Computed values

Formula, Space group, Method, N(E) within ~0.2 eV of E_F [states/eV per atom], Hill shear modulus [GPa], Modulus of elasticity (Hill average) [GPa], c11 [GPa], c12 [GPa], c13 [GPa]
HfZrS3Te, P3m1, HSE06+D3(BJ), 0.155, 29.52, 71.58, 123.6, 22.34, 12.77